formula	symmetry	method	result	measured
Y2Ag3	I4/mmm	rev-vdW-DF2	calculated E<sub>g</sub> 0.00 eV	-
trigonal Lu<sub>2</sub>S<sub>2</sub>Te	P-3m1, trigonal	HSE06	calculated direct band gap 3.121 eV	-
wurtzite beryllia	-	PET-OMAD-S (machine-learned potential)	Tr(κ<sub>L</sub>)/3 at room temperature 330.0 W/(m·K); lattice thermal conductivity perpendicular to the c axis at room temperature 330.3 W/(m·K); c-axis lattice thermal conductivity at room temperature 329.3 W/(m·K); orientation-averaged phonon thermal conductivity at room temperature for isotopically pure material 336.6 W/(m·K)	thermal conductivity = 250 W/(m K) (substrate), thermal conductivity = 370 W/(m K) (bromellite, in the basal plane), thermal conductivity = 240 W/(m K) (substrate ceramic)
orthorhombic TiWCoCu	Pmmm, orthorhombic	SevenNet-l3i5 (machine-learned potential)	cell volume per atom 13.5 Å³/atom	-